Calculated properties

amorphous SiO2 with 4.1 OH per nm², Mo(CO)6 adsorbed on a full inhibitor layer of butylphosphonic acid (bound by BuPO3H2 + OH* → PC4H10O3* + H2O; 3.4 per nm²), 1.45 nm² cell by optB88-vdW//r2SCAN+rVV10 (remark: not checked against measurements; one patch of a glass that a learned potential made; the slab has a lower form) -> adsorption energy for molecular (undissociated) adsorption, negative if favorable -1.02 eV
W (110), bare, (cyclopentadienyl)tris(dimethylamido)hafnium adsorbed on a full inhibitor layer of aniline (bound by aniline → C6H6N* + ½ H2; 2.0 per nm²), less one molecule per cell,, 1.48 nm² cell by rev-vdW-DF2//r2SCAN+rVV10 (remark: not checked against measurements) -> adsorption energy for molecular (undissociated) adsorption, negative if favorable -1.93 eV
Ru (0001), bare, dicarbonyl(cyclopentadienyl)(ethyl)ruthenium adsorbed on a full inhibitor layer of butanethiol (bound by BuSH → C4H9S* + ½ H2; 5.7 per nm²), less one molecule per cell,, 1.57 nm² cell by optB88-vdW//r2SCAN+rVV10 (remark: not checked against measurements) -> adsorption energy for molecular (undissociated) adsorption, negative if favorable -0.81 eV
NH2/NH-terminated amorphous Si3N4 (4.3 NH2/nm², 4.3 NH/nm²), SiHCl3 adsorbed, 1.16 nm² cell by optB88-vdW//r2SCAN+rVV10 (remark: not checked against measurements; includes a surface proton's move; one patch of a glass that a learned potential made; the slab has a lower form) -> adsorption energy for molecular (undissociated) adsorption, negative if favorable -0.98 eV
a-Al2O3 (7.2 OH/nm²), W(CO)6 adsorbed on a full inhibitor layer of aniline (bound by aniline + OH* → C6H6N* + H2O; 4.5 per nm²), less one molecule per cell,, 1.11 nm² cell by optB88-vdW//r2SCAN+rVV10 (remark: not checked against measurements; one patch of a glass that a learned potential made; the slab has a lower form) -> adsorption energy for molecular (undissociated) adsorption, negative if favorable -0.63 eV
bare TiN(100), methanethiol adsorbed, 1.16 nm² cell by RPBE//r2SCAN+rVV10 (remark: not checked against measurements) -> adsorption energy for molecular (undissociated) adsorption, negative if favorable -0.04 eV